{"formula": "pristine surface of amorphous InGaZnO4", "case": "Cl atom (in Cl2HSi; bonded to Si) of reacted SiHCl3 (split into Cl2HSi (on O and Zn) and Cl (on Ga)), coverage 0.86 per nm²", "xc": "HSE06 ΔSCF on r²SCAN+rVV10 geometries", "remark": "not checked against measurements; one small patch, and a learned potential made the glass; other products may be lower", "Cl 2p3/2 XPS chemical shift referenced to the Cl atom bonded to Si in the free SiHCl3 molecule [eV]": -0.71}
{"formula": "hydrogen-passivated Si(100)-2×1 surface with a single H on every dimer atom", "case": "surface Si atom (bonded to 3 Si, and to F of the adsorbate; 1.3 Å below the adsorbate-free surface's top heavy atom) beside reacted ClF3 (split into Cl (on Si) and 3 × F (on Si)), coverage 0.85 per nm²", "xc": "r²SCAN on r²SCAN+rVV10 geometries", "remark": "other products may be lower", "initial-state Bader charge of Si (no core hole) [e]": 0.68, "Q_Bader of Si (final state, incl. core-hole charge) [e]": -0.36}
{"formula": "amorphous In-Ga-Zn oxide (In:Ga:Zn = 3:1:1)", "case": "O atom (neighbours Zn at 2.18 Å (which has 5 O), In at 2.18 Å (5 O), In at 2.19 Å (6 O), In at 2.41 Å (5 O); 3.36 Å from the defect) at an O vacancy holding one H (charge -1; as H on metal; the missing O was bonded to 3 In and 1 Ga; nearest metals Ga at 1.4 Å, In at 2.0 Å, In at 2.5 Å, In at 3.6 Å and Ga at 3.9 Å)", "xc": "HSE06 ΔSCF on r²SCAN geometries", "remark": "not checked against measurements; a learned potential made the glass; metals trap two of the electrons, and in HSE06 such forms are almost never as stable as charge +1; without the cell's charged background, about 0.2 eV higher per unit of positive charge", "ΔBE(O 1s) relative to the O mean in the defect-free film [eV]": -0.35}
{"formula": "CH3NHCH2 adsorbed on the Co (0001) facet", "xc": "optB88-vdW//rev-vdW-DF2", "remark": "the same calculation in rev-vdW-DF2 missed its lab check", "reaction energy to form it from the gases CH4, NH3 and H2 [eV]": 1.33}
{"formula": "monoclinic HfO2(010) between TiN(001) electrodes", "case": "Ti vacancy (in the electrode's outer plane; nearest its centre are N at 2.1 Å, N at 2.2 Å and N at 2.2 Å) in a stack", "xc": "PBEsol on r²SCAN geometries", "remark": "atoms' shifts narrowly missed their lab check; one small model of the interface; the stack has a lower, rebuilt form", "defect-induced initial-state ΔEB(N 1s) for one atom at a distance of 2.1 Å from the defect center [eV]": -0.52, "initial-state N 1s core-electron binding energy shift (ΔCEBE) induced by the defect on one atom lying 2.2 Å from its centre, the lower in value of 2 classes at that radius [eV]": -0.61, "initial-state N 1s BE shift due to the defect for the atom with the higher of 2 distinct values 2.2 Å from its center [eV]": -0.51, "defect-induced initial-state ΔEB(N 1s) for one atom at a distance of 2.3 Å from the defect center [eV]": -0.60, "defect-induced initial-state ΔEB(N 1s) for one atom at a distance of 2.4 Å from the defect center [eV]": -0.43, "defect-induced initial-state ΔEB(Ti 2p) for one atom at a distance of 2.7 Å from the defect center [eV]": 0.15}
{"formula": "β-phase Si3N4(0001) with surface group densities of 6.0 nm⁻² (NH2) and 6.0 nm⁻² (NH)", "case": "reaction Hf-N-H* + Si2Cl6 → Hf-N-Si(SiCl3)Cl2* + HCl (next cycle's ligand exchange; following N-H* + HfCl4 → N-HfCl3* + HCl and then N-HfCl3* + NH3 → N-HfCl2(NH2)* + HCl and then N-HfCl2(NH2)* + NH3 → N-HfCl(NH2)2* + HCl and then N-HfCl(NH2)2* + NH3 → N-Hf(NH2)3* + HCl; the grafted Hf is bonded to one N and two NH2 of the surface; SiCl3 = trichlorosilyl), 1.50 nm² cell", "xc": "r²SCAN+rVV10", "remark": "not checked against measurements; the by-product is still bonded", "reaction energy to the adsorbed product state, referenced to the separated reactants, before desorption [eV]": -1.30, "desorption energy E_des (gaseous product) [eV]": 0.71}
{"formula": "V_O+2H complex in a-InZnO (In:Zn = 1:2)", "case": "mean over sites", "xc": "HSE06 (relaxed in HSE06) + transition-state theory with r²SCAN prefactors", "remark": "a learned potential made the glass; not checked against measurements; a larger cell would probably lower r2SCAN's barrier at some sites", "log₁₀(k/s⁻¹), 2 M–H → M–H + hydroxyl via the lowest barrier, charge state 0, 100 °C": -1.2, "log₁₀(k/s⁻¹), 2 M–H → M–H + hydroxyl via the lowest barrier, charge state 0, 250 °C": 2.8, "log₁₀(k/s⁻¹), 2 M–H → M–H + hydroxyl via the lowest barrier, charge state 0, 400 °C": 5.1}
{"formula": "gas-phase protolysis Ru(EtCp)(dmpd) + N2H4 → Ru(NH2NH)(dmpd) + EtCpH", "case": "EtCpH: 1-ethylcyclopentadiene, dmpd: 2,4-dimethylpentadienyl", "xc": "ωB97M-V//ωB97X-D3(BJ)", "transmission coefficient κ (Eckart tunneling, highest TS, 100 °C)": 1, "transmission coefficient κ (Eckart tunneling, highest TS, 200 °C)": 1, "transmission coefficient κ (Eckart tunneling, highest TS, 300 °C)": 1, "transmission coefficient κ (Eckart tunneling, highest TS, 400 °C)": 1}